Calculated properties

At the r2SCAN with semicore states level, a Zn atom (bonded to 5 O at 2.02 to 2.35 Å) in amorphous In-Ga-Zn oxide (In:Ga:Zn = 5:1:6) (defect-free, quenched sample 5) (remark: such values missed their lab check; a learned potential made the glass; the sign means little, as η is near 1) shows a ⁶⁷Zn C_Q of -14.3 MHz.
According to r2SCAN ΔSCF on r2SCAN+rVV10 geometries, an O atom (bonded to C; one of 3 alike) of intact adsorbed dicobalt hexacarbonyl tert-butylacetylene on bare α-Al2O3(0001) (coverage 0.73 per nm²) (remark: not checked against measurements; a bond of the surface opens) has an initial-state part of the O 1s shift (relative to O bonded to C in gaseous CCTBA) of 0.79 eV.
At the r2SCAN on HSE06 geometries level, the (Mg_Hf + C_O) complex in monoclinic hafnium oxide (charge +1, spin 1/2, on the O site with 3 Hf at a mean 2.08 Å, about C1 symmetry, nucleus: O with 4 Hf at 2.12 to 2.27 Å and 1 O at 2.42 Å, 2.47 Å from the atom with the most spin) (remark: in a test radical the isotropic part was over 25% off the all-electron value) shows a ¹⁷O isotropic hyperfine coupling constant of -11.7 MHz and a uniaxial hyperfine constant b of the oxygen-17 nucleus (A∥ = a + 2b) of -3.13 MHz.
At the LAK on r2SCAN geometries level, an O atom (bonded to 2 In and 1 Ga; 2.99 Å from the defect) at interstitial H (charge -1; as a hydroxyl; nearest metals In at 2.8 Å, In at 2.8 Å, In at 3.0 Å, In at 3.0 Å and In at 3.2 Å) in amorphous In-Ga oxide (In:Ga = 2:1) (remark: such values missed their lab check; a learned potential made the glass; metals trap two of the electrons, and in HSE06 such forms are almost never as stable as charge +1; includes a lasting rearrangement of the glass) shows a C_Q (e²qQ/h) of ¹⁷O of 5.62 MHz.
According to ωB97X-D3(BJ), the gas-phase conversion of AlH(CH3)2 to AlH(CH3)(PH2) via protonolysis by PH3 with release of CH4 has a length of the first reactant's aluminum–carbon bond undergoing reaction of 1.95 Å, a Mayer's bond order for the reacting aluminum-carbon bond in the first-listed reactant of 1.06, a net charge on the Al atom in reactant 1 by Hirshfeld partitioning of 0.55 e, a reacting H-P bond distance in reactant 2 of 1.42 Å and a Mayer bond order of the second reactant's reacting hydrogen–phosphorus bond of 0.98.
According to r2SCAN+rVV10, hydroxylated m-ZrO2(001) (7.5 bridging OH nm⁻²) after exchange of 1.9 OH nm⁻² for F (lateral cell area of 1.07 nm²) has a broken backbonds per supercell of 0.
According to ωB97M-V/SMD//B3LYP-D4, the reaction of the OH⁻ anion with In(OH)2(H2O)–PH2 (model compound for InP) that cleaves the In–P linkage in water (1 M etchant, no further explicit water, hydrolysis) (remark: this method missed its lab check; includes the metal's uptake of water; the metal may hold too few waters; with so few waters the separated reactants lie too high, so the etchant seems too reactive) has a Gibbs free energy of the reactant complex relative to the separated reactants at 25 °C of -75.1 kJ mol⁻¹, a free energy of activation for step 1 (In-P bond rupture with In-O bond formation) relative to the separate reactants at 25 °C of 29.8 kJ mol⁻¹, a ΔG(INT) vs. separated reactants, bond cleaved and no new non-water ligand on the metal, 25 °C of 23.9 kJ mol⁻¹ and a ΔGPC relative to isolated reactants (T = 25 °C) of -47.8 kJ mol⁻¹.
At the r2SCAN+rVV10 level, a stack of 6 MoS2 monolayers in AbA/BcB/AbA/BcB/CaC/BcB order from the bottom (site order: bottom to top, uppercase = anion) (remark: not checked against measurements) shows an interlayer binding energy Eb per interface of 22.18 meV/Å².
At the r2SCAN+rVV10//rev-vdW-DF2 level, the reaction Ir(MeCp)(chd)* → Ir(cyclo[C(CH2)CHCHCHCH])(chd)* + H* on Ir(211) precovered with 5.5 H per nm² (1.82 nm² cell, chd: 1,3-cyclohexadiene) (remark: the same calculation in rev-vdW-DF2 missed its lab check on clean surfaces' barriers) shows an ETS − E(gas-phase reactant) of -3.72 eV.
At the r²SCAN level, an In atom (neighbours O at 2.10, 2.16, 2.19 and 2.20 Å; H at 1.80 Å; nearest metal Zn at 3.10 Å; 1.8 Å from the defect) at an O vacancy with one H 3.7 Å away (charge +1; as H on metal; the missing O was bonded to 3 In and 2 Zn; the metals nearest to the vacant site are Zn at 2.2 Å, In at 2.2 Å, In at 2.3 Å, In at 2.5 Å and Zn at 2.5 Å) in amorphous InGaZnO_x (In/Ga/Zn molar ratio 2/1/3) (remark: such values missed their lab check, which had only other elements; a learned potential made the glass; the sign means little, as η is near 1) shows an indium-115 quadrupolar coupling C_Q of -227 MHz and a quadrupolar asymmetry parameter ηQ of 0.97.
According to HISS, an N vacancy near the interface of SiO2 on Si3N4 (1.1 Å from interface 1 in a-SiO2, coordinated by 3 Si) (remark: one site in one model; the defect moves or rebonds away from this site; its rebonding leaves an atom further out short of a bond; not converged with the cell's size; the same calculation in HSE06 missed its lab check) has a +1/0 CTL referenced to the VBM of amorphous Si3N4 of 2.48 eV and a 0/-1 CTL referenced to the VBM of amorphous Si3N4 of 3.63 eV.
At the r2SCAN-D4//ωB97X-D3(BJ) level, the encounter complex for gas-phase conversion of IrH2F4 and AlH3 into IrH3F3 and AlH2F by ligand exchange (multiplicity = 2) (remark: not checked against measurements; a species has a lower, rearranged form; strong spin-orbit coupling is left out) shows a ΔH(298 K) relative to separated reactants of -183.6 kJ mol⁻¹.
According to HSE06 on r2SCAN geometries, an O atom (bonded to 3 In and 1 Zn; 2.89 Å from the defect) at an O vacancy holding one H (charge +1; as H on metal; the missing O was bonded to 2 In and 2 Zn; nearest metals Zn at 1.8 Å, In at 2.2 Å, In at 2.2 Å, Zn at 2.9 Å and Zn at 3.5 Å) in amorphous In-Ga-Zn oxide (In:Ga:Zn = 5:1:3) (remark: such values missed their lab check; a learned potential made the glass) has a C_Q (e²qQ/h) of ¹⁷O of -2.27 MHz.
According to HSE06-D3(BJ)//r2SCAN+rVV10, the ligand transfer F* + Si(CH3)3(NMe2) → NMe2* + SiF(CH3)3, which hands NMe2 to a top Ga atom (originally bonded to 3 F and 2 O) on surface-fluorinated β-Ga2O3(010), 11.6 F nm⁻² (lateral cell area of 1.37 nm²) (remark: not checked against measurements; includes a rearrangement after desorption; the surface is metastable, as it has a lower form) has a desorption energy of the volatile product of -0.31 eV.
At the r2SCAN+rVV10 level, the ligand transfer F* + Al(CH3)3 → CH3* + AlF(CH3)2, which hands CH3 to a top Zr atom (originally bonded to 6 F) on beta-ZrF4 (-111) (lateral cell area of 1.80 nm²) shows a bond length of the newly formed C–Zr bond in the product state of 2.18 Å.
According to r2SCAN ΔSCF on HSE06 geometries, a Si atom (bonded to 2 O at 1.58 to 1.66 Å and 2 N at 1.72 to 1.87 Å; 2.5 Å from the defect's centre; 1.4 Å into the amorphous Si2N2O from the interface) at a Si dangling bond (backed by two N and one O) (charge +1; 3.6 Å into the amorphous Si2N2O from the interface) in a stack of (001)Si/Si2N2O structure (remark: atoms' shifts narrowly missed their lab check; one small model of the interface; the frozen core made Si's shifts 12% too large in test molecules) has a Si 2p core-level shift (CLS) referenced to the same atom in the defect-free cell of 1.23 eV.